Simulation summary

Within r²SCAN+rVV10, Cm2SiCl2 (P-3m1) is found to have a nearest-neighbour distance d(Cm–Cl) of 2.86 Å and a nearest-neighbour distance d(Cm–Si) of 2.91 Å.